First-principles data

amorphous Al2O3/amorphous SiO2 heterostructure, Al atom (bonded to 4 O at 1.69 to 1.81 Å; 0.2 Å into the amorphous Al2O3 from the interface) in a stack | HSE06 ΔSCF (remark: atoms' shifts narrowly missed their lab check; one small model of the interface; the frozen core made Al's shifts 12% off in test molecules) | core-level Al 2p binding-energy shift (relative to the mean line inside the amorphous Al2O3): 0.23 eV
BN (P6_3mc), 1/3[-12-10](10-10) slip, interplanar spacing 1.47 Å at the slip plane | PBEsol on r2SCAN geometries (remark: not checked against measurements; the true top may lie between two points) | unstable stacking fault energy (also relaxed sideways): 4376 mJ/m²
amorphous Al2O3 with 7.2 OH/nm², pyrrole adsorbed, surface cell area 1.11 nm² | rev-vdW-DF2//r2SCAN+rVV10 (remark: not checked against measurements; includes a surface proton's move; one patch of a glass that a learned potential made; the slab has a lower form) | molecular adsorption energy (negative if bound): -0.90 eV
amorphous In-Zn-O with In:Zn = 2:1, Zn atom (bonded to 4 O at 1.88 to 2.03 Å), quenched sample no. 1, free of defects | HSE06 on r2SCAN geometries (remark: such values missed their lab check; a learned potential made the glass) | quadrupole coupling C_Q of ⁶⁷Zn: 31.2 MHz
amorphous HfO2 with 6.7 OH/nm², reaction O-H* + HfCpCl3 → O-HfCl3* + CpH (HfCpCl3 = trichloro(cyclopentadienyl)hafnium) at a full inhibitor layer of bis(dimethylamino)dimethylsilane (bound by SiMe2(NMe2)2 + H* → SiC4H12N* + C2H7N; 1.7 per nm²), lateral cell area 1.19 nm², under 10 Pa of gas | transition-state theory on HSE06-D3(BJ)//r2SCAN+rVV10 (remark: not checked against measurements; one patch of a glass that a learned potential made; with estimated vibrations) | log10 of the net rate per site in s⁻¹, ignoring competing reactions (150 °C): -8.9 | log10 of the net rate per site in s⁻¹, ignoring competing reactions (250 °C): -7.6 | log10 of the net rate per site in s⁻¹, ignoring competing reactions (350 °C): -6.7
InMe3 adsorbed on Ge(100)-(2×1), with one H on each dimer atom, undissociated, 0.78 molecules/nm² | RPBE-D3//r2SCAN+rVV10 (remark: not checked against measurements; at best metastable, as a reacted form is lower in r2SCAN+rVV10) | adsorption energy (negative if bound): -0.45 eV
formation of [Co(C6H4NO2)(H2O)4]⁺ from [Co(H2O)6]²⁺ and C6H4NO2⁻ with release of 2 H2O in aqueous solution, ligand, in any protonation state: picolinate | ωB97M-V/SMD//B3LYP-D4 with no outer waters (remark: this method missed its lab check; the method's mean absolute error on like measurements is 8.1 log units) | log10 of the binding constant at 25 °C: 12.8 | standard Gibbs energy of reaction at 25 °C: -73.3 kJ/mol
B/Gd co-substituted wurtzite AlN with cation-site fractions of 8.33% B and 8.33% Gd, zero pressure, one Al40B4Gd4N48 SQS | DFT (PBEsol) (remark: the same calculation in HSE06 missed its lab check; 4f levels left out) | calculated band gap (counting any defect levels): 3.17 eV
process AlH(SH)(g) + e⁻ → Al(SH)(g) + H⁺(g) + 2e⁻ | r2SCAN-D4//ωB97X-D3(BJ) (remark: not checked against measurements) | thermochemical threshold energy at 0 K: 15.63 eV
gaseous WCl5(NH2Me) | ωB97M-V//PBE0-D3(BJ) | ground-state spin multiplicity: 2
an isolated pair of neutral Br and Ta atoms, lowest electronic state found, spin-unrestricted | scalar-relativistic MP2 (remark: less sure, as one determinant describes the pair poorly; unlike r2SCAN's) | net number of unpaired spins (2 Å apart): 2
reaction Ru(tmm)(CO)3* + O* → Ru(tmm)(CO)2* + CO2* on Ru(0001) precovered with 10.1 O per nm², 1.59 nm² cell, tmm: trimethylenemethane | harmonic transition-state theory on r2SCAN+rVV10//rev-vdW-DF2 (remark: the same calculation in rev-vdW-DF2 missed its lab check on clean surfaces' barriers; the barrier may be far too high, as the path may not begin at the reactant's lowest pose; the barrier may be too low, as DFT didn't follow the whole path; DFT didn't follow the whole path; may be too fast, as any rise to the separated fragments isn't counted) | log10 of the forward rate constant in s⁻¹ (200 °C, per site at unit coverages): -7.0 | log10 of the forward rate constant in s⁻¹ (300 °C, per site at unit coverages): -3.5 | log10 of the forward rate constant in s⁻¹ (400 °C, per site at unit coverages): -1.0